DFT results

We ran LDA (VWN) on cubic strontium manganite (remark: not the ground state) and found that its net spin moment is 0.60 μB per atom. We ran GGA-PBE on FeCoMn2 (Fm-3m) (on the lattice of FeCoPd2) and found that its net spin moment is 1.79 μB per atom. We ran GGA-PBE on tetragonal SrBaRhO4 (I4mm, no. 107) (-1.2% biaxial strain in the (001) plane) (remark: doubtful) and found that its net spin moment is 0.13 μB per atom. When orthorhombic Fe2PtPd (Pmm2, no. 25) (on the lattice of Fe2PtNi) is calculated with PW91, the net spin moment is 1.52 μB per atom. We ran GGA-PBEsol on orthorhombic Fe5Co2 (Fmmm, no. 69) (+1.6% biaxial strain in the (001) plane) and found that its net spin moment is 2.26 μB per atom. When Mn3AlSi (Pm-3m) (at 10 GPa) is calculated with r2SCAN meta-GGA, the net spin moment is 1.88 μB per atom. We ran GGA-PBEsol on spinel CdCr2Se4 (Fd-3m) and found that its net spin moment is 0.86 μB per atom. Experimentally, CdCr2Se4 (Fd-3m) has a saturation moment per atom of 0.849 μB (spinel, single crystal, 4.2 K, flux grown). When tetragonal VNb2CN2 (I4mm, no. 107) is calculated with r2SCAN meta-GGA, the net spin moment is 0.29 μB per atom. We ran GGA-PBE on hexagonal Co2NiAs3 (P63/mcm, no. 193) and found that its net spin moment is 0.00 μB per atom. We ran optB88-vdW on hexagonal Y166 (P6/mmm, no. 191) (on the lattice of ZrMn6Sn6) and found that its net spin moment is 0.94 μB per atom. We ran r2SCAN meta-GGA on trigonal Ru3Ir2Co (P-3m1, no. 164) (-0.75% uniaxial strain along [0001]) and found that its net spin moment is 0.38 μB per atom. When rhombohedral Li2NiCo3O8 (R3m, no. 160) is calculated with GGA-PBEsol, the net spin moment is 0.06 μB per atom.